Calculated properties

At the vdW-DF-cx level, delta-Ni$_2$Al$_3$ (space group P-3m1, No. 164) shows a near-Fermi-level density of states (DOS, window half-width ≈ 0.2 eV) of 0.258 states/eV per atom.

At the rVV10 level, trigonal Sn1 Te4 W1 (space group P3m1, No. 156) shows a near-Fermi-level density of states (DOS, window half-width ≈ 0.2 eV) of 0.675 states/eV per atom.

At the DFT-PBE level, trigonal Ni1 Ru1 (space group P3m1, No. 156) shows a near-Fermi-level density of states (DOS, window half-width ≈ 0.2 eV) of 1.364 states/eV per atom, a Drude plasma energy ħω_p averaged over directions of 5.448 eV, a Drude ħω_p (ab-plane component) of 5.883 eV, an intraband plasma frequency ω$_p$ (E ∥ c) of 4.454 eV, a directionally averaged resistivity–mean free path product of 6.111 10⁻¹⁶ Ω m² and an in-plane ρ$_0$ × λ (⊥ c) of 5.387 10⁻¹⁶ Ω m².

According to DFT-r2SCAN, trigonal BaSi$_2$ has a near-Fermi-level density of states (DOS, window half-width ≈ 0.2 eV) of 0.276 states/eV per atom.

According to DFT-r2SCAN, hexagonal C2 Ti1 W1 (space group P-6m2, No. 187) has a near-Fermi-level density of states (DOS, window half-width ≈ 0.2 eV) of 0.352 states/eV per atom and a ⟨v$_F$⟩ of 6.437 10⁵ m/s.

At the optB88-vdW level, ZrTiMo2Si4 (space group Pmm2) shows a near-Fermi-level density of states (DOS, window half-width ≈ 0.2 eV) of 0.674 states/eV per atom.

At the DFT-PBEsol level, an ultrathin sheet of Te4 Ti1 Zr1 (remark: doubtful) shows a near-Fermi-level density of states (DOS, window half-width ≈ 0.2 eV) of 0.340 states/eV per atom.

At the DFT-PBEsol level, tetragonal Au2 La1 Si2 (space group I4/mmm, No. 139) (under biaxial strain of -0.5% in the (001) plane) shows a near-Fermi-level density of states (DOS, window half-width ≈ 0.2 eV) of 0.265 states/eV per atom, a strain energy per atom of 0.490 meV/atom and an average in-plane stress (tensile positive) of -0.835 GPa.